Q: What does r²SCAN give for the (110) surface plane of CaYPt2 [Fm-3m] (7.3 Å film)?
A: The density of states within about 0.2 eV of the Fermi level is 0.500 states/eV per atom.

Task: estimate the HSE result for the (100) surface plane of LaCu2P2 [I4/mmm] (11.6 Å film).
Answer: density of states within about 0.2 eV of the Fermi level 0.195 states/eV per atom

Q: What does mBEEF give for the (11-20) surface plane of Li2UN2 [P-3m1] (6.9 Å film)?
A: The density of states within about 0.2 eV of the Fermi level is 0.428 states/eV per atom, the spin polarisation near the Fermi level is 98.57 % and the largest spin moment on one atom is 1.929 μB.

Q: What does r²SCAN give for a (101) film of Mg5Zr4 (about 8 Å thick ({103} on the underlying tetragonal axes), with Cd for the outermost Mg)?
A: The density of states within about 0.2 eV of the Fermi level is 0.754 states/eV per atom.

Task: estimate the r²SCAN result for the (100) surface of Co3Ga [I4/mmm] (3.6 Å film).
Answer: density of states within about 0.2 eV of the Fermi level 0.875 states/eV per atom, spin polarisation near the Fermi level -53.54 % and largest spin moment on one atom 1.915 μB

Q: What does BEEF-vdW give for MoRh2Cu [I4/mmm]?
A: The density of states within about 0.2 eV of the Fermi level is 0.592 states/eV per atom and the mean Fermi velocity is 4.657 10⁵ m/s.

Task: estimate the r²SCAN result for a (100) film of chromium diphosphide (CrP2) (about 7 Å thick, with W for the outermost Cr).
Answer: density of states within about 0.2 eV of the Fermi level 0.498 states/eV per atom

Q: What does r2SCAN+SOC give for MgVN2 [R-3m]?
A: The density of states within about 0.2 eV of the Fermi level is 0.222 states/eV per atom, the largest spin moment on one atom is 0.994 μB and the largest orbital moment on one atom, in size is 0.009 μB.

Q: What does LDA give for the (001) surface plane of HfPdAu2 [Pmmn] (5.0 Å film)?
A: The density of states within about 0.2 eV of the Fermi level is 0.528 states/eV per atom.

Q: What does BEEF-vdW give for the (100) surface plane of PdCuGa [I4mm] (4.6 Å film)?
A: The density of states within about 0.2 eV of the Fermi level is 0.443 states/eV per atom.

Q: What does GGA-PBEsol give for the (100) surface plane of PdNi2 [Immm] (3.9 Å film)?
A: The density of states within about 0.2 eV of the Fermi level is 1.776 states/eV per atom, the spin polarisation near the Fermi level is -77.78 % and the largest spin moment on one atom is 0.850 μB.

Task: estimate the GGA-PBEsol result for the (10-10) surface of Mo2PtC [P-3m1] (7.5 Å film).
Answer: density of states within about 0.2 eV of the Fermi level 0.707 states/eV per atom

Q: What does r2SCAN+SOC give for the (110) surface plane of TiMoC [I41md] (7.5 Å film)?
A: The density of states within about 0.2 eV of the Fermi level is 0.579 states/eV per atom.

Q: What does GGA-PBEsol give for the (10-11) surface plane of Ta6Fe7 mu phase (12.3 Å film)?
A: The density of states within about 0.2 eV of the Fermi level is 1.222 states/eV per atom, the spin polarisation near the Fermi level is -8.93 % and the largest spin moment on one atom is 2.091 μB.

Q: What does OFR2 give for CaPtPdGa5 [Imm2]?
A: The density of states within about 0.2 eV of the Fermi level is 0.286 states/eV per atom.

Task: estimate the HSE result for the (10-10) surface plane of La3RhNi2Sn3 [P-62m] (19.2 Å film).
Answer: density of states within about 0.2 eV of the Fermi level 0.305 states/eV per atom

Q: What does MVS give for Nb2Sn [I4/mmm]?
A: The density of states within about 0.2 eV of the Fermi level is 0.444 states/eV per atom and the mean Fermi velocity is 4.826 10⁵ m/s.

Q: What does r²SCAN give for the (001) surface plane of ZrNiSi2 [Cmcm] (3.8 Å film)?
A: The density of states within about 0.2 eV of the Fermi level is 0.606 states/eV per atom.

Q: What does r2SCAN+D3(BJ) give for the (100) surface of ScTiN [Pnma] (8.0 Å film) (remark: doubtful: the cells may differ in a second way, such as a distortion that only some of them made, so their differences needn't come from the stated change)?
A: The density of states within about 0.2 eV of the Fermi level is 0.841 states/eV per atom.

Task: estimate the HSE result for a (001) film of Ca2ScO3 (about 10 Å thick ({110} on the underlying cubic axes), with Sr for the outermost Ca).
Answer: density of states within about 0.2 eV of the Fermi level 0.186 states/eV per atom

Task: estimate the vdW-DF-C09 result for a (100) film of RuCoNiAl (about 7 Å thick, with Pt for the outermost Al).
Answer: density of states within about 0.2 eV of the Fermi level 1.645 states/eV per atom, spin polarisation near the Fermi level -29.13 % and largest spin moment on one atom 1.585 μB

Q: What does r²SCAN give for the (10-10) surface plane of Ca2Zn3Al [P63/mmc] (4.8 Å film) (remark: doubtful)?
A: The density of states within about 0.2 eV of the Fermi level is 0.682 states/eV per atom.

Q: What does r²SCAN give for the (10-10) surface plane of Ti2CuAl3 [P63/mmc] (13.3 Å film)?
A: The density of states within about 0.2 eV of the Fermi level is 0.548 states/eV per atom, the spin polarisation near the Fermi level is -26.22 % and the largest spin moment on one atom is 0.866 μB.

Q: What does HSE give for the (110) surface plane of BaYIn2 [P4/mmm] (13.8 Å film)?
A: The density of states within about 0.2 eV of the Fermi level is 0.651 states/eV per atom.